DFT results

r2SCAN predicts that YHO (yttrium hydride oxide) (R-3m) has an electron mass m* in the basal (ab) plane of 0.78 mₑ and an effective electron mass in the c direction of 0.97 mₑ. r²SCAN+U gives WLa3O7 (P21/m) a me* along b of 1.1 mₑ, an electron effective mass along a of 2.4 mₑ and a conduction-band effective mass normal to the (001) plane of 38 mₑ. r²SCAN+rVV10 predicts that C18H13AuFP (P-1) has a me* at 18° from [1−11] of 1.8 mₑ, a me* at 23° from [11−1] of 2.4 mₑ and an effective mass of electrons (17° from the normal to the a–c plane) of 4.4 mₑ. r2SCAN gives Sr3Na4P4 (Immm) a me* along b of 0.27 mₑ, an electron effective mass along a of 0.83 mₑ and an effective electron mass in the c direction of 16 mₑ. r2SCAN gives Rb2WO4 (C2/m) a me* along b of 0.50 mₑ, a conduction-band effective mass 4° off the bc-plane normal of 0.55 mₑ and an effective mass mn* for electrons 4° away from the c axis of 0.65 mₑ. r2SCAN gives EuSbO2I (Cmcm) an effective electron mass in the c direction of 0.44 mₑ, an electron effective mass along a of 0.54 mₑ and a me* along b of 1.5 mₑ. r2SCAN predicts that SrCa2Ti2O7 (P42/mnm) has an electron mass m* in the basal (ab) plane of 0.49 mₑ and an effective electron mass in the c direction of 15 mₑ. r²SCAN+U predicts that CrLi2O3 (C2/c) has an effective electron mass in the c direction of 3.0 mₑ and a me* along b of 38 mₑ. r2SCAN predicts that RbBiCu2F8 (I422) has an electron mass m* in the basal (ab) plane of 7.1 mₑ and an effective electron mass in the c direction of 45 mₑ. r2SCAN predicts that CsOsC3O3Cl3 (P21/c) has an effective mass mn* for electrons 2° away from the c axis of 8.7 mₑ, a conduction-band effective mass 2° off the bc-plane normal of 20 mₑ and a me* along b of 22 mₑ. r2SCAN predicts that hexagonal tungsten bronze-type aluminium fluoride has an electron effective mass along a of 0.59 mₑ, a me* along b of 0.59 mₑ and an effective electron mass in the c direction of 0.59 mₑ. r²SCAN+rVV10 gives C13H15ClN2O4 (P-1) a conduction-band effective mass 21° off the bc-plane normal of 1.9 mₑ, an effective mass mn* for electrons 17° away from the c axis of 4.2 mₑ and an effective mass of electrons (4° from the normal to the a–c plane) of 13 mₑ. r²SCAN+U predicts that CoK2Cl4F2 (C2/m) has a me* along b of 2.3 mₑ and an effective electron mass in the c direction of 2.5 mₑ. r²SCAN+U predicts that gamma-MnO(OH) (P21/c) has an electron effective mass at 33° from the normal to the ab plane of 1.0 mₑ, an effective electron mass at 33° to the a direction of 6.5 mₑ and a me* along b of 11 mₑ. r2SCAN gives Ga5AgSe8 (C2) a conduction-band effective mass normal to the (001) plane of 0.15 mₑ, an electron effective mass along a of 0.20 mₑ and a me* along b of 0.22 mₑ. r²SCAN+rVV10 predicts that ZnLi2GeBr6 (P1) has a me* at 7° from [111] of 0.42 mₑ, a me* at 19° from [01−1] of 2.1 mₑ and a me* at 10° from [10−1] of 3.6 mₑ.